Computed values

Calculations on Hf3NiAu2Al2Sn (Imm2) with DFT (PBEsol) yield a shear modulus of 67 GPa and a Young's modulus of 173 GPa. Calculations on Zn20Ge2Si18AsN39 (P1) with DFT (r2SCAN) yield a shear modulus of 119 GPa and a Young's modulus of 300 GPa. With DFT (PBEsol), we obtain for ScTi2Ir3 (C2/m) a shear modulus of 84 GPa and a Young's modulus of 224 GPa. Calculations on Zr$_{8}$Ge$_{8}$Sb$_{3}$AsTe$_{4}$ (No. 35) with DFT (r2SCAN) yield a shear modulus of 58 GPa and a Young's modulus of 146 GPa. With r2SCAN+rVV10, we obtain for Ra2RuH6 (Fm-3m) a shear modulus of 20 GPa and a Young's modulus of 53 GPa. With r2SCAN+rVV10, we obtain for Cs2NaTaTe4 (P-1) a shear modulus of 5 GPa and a Young's modulus of 12 GPa. Calculations on Au$_{2}$GeP$_{3}$ (No. 7) with DFT (r2SCAN) yield a shear modulus of 39 GPa and a Young's modulus of 102 GPa. With r2SCAN+rVV10, we obtain for YBi$_{2}$ScO$_{8}$ (No. 13) a shear modulus of 56 GPa and a Young's modulus of 145 GPa. With DFT (r2SCAN), we obtain for Cs$_{2}$RuIr$_{3}$SiAs$_{3}$ (No. 1) a shear modulus of 34 GPa and a Young's modulus of 84 GPa. Calculations on GaAl$_{4}$Se$_{4}$S$_{4}$ (No. 216) with r2SCAN+rVV10 yield a shear modulus of 16 GPa and a Young's modulus of 44 GPa. With r2SCAN+U, we obtain for zircon-type TiSiO$_{4}$ a shear modulus of 108 GPa and a Young's modulus of 284 GPa. With DFT (r2SCAN), we obtain for Mg$_{7}$AlO$_{7}$ (No. 123) a shear modulus of 106 GPa and a Young's modulus of 254 GPa.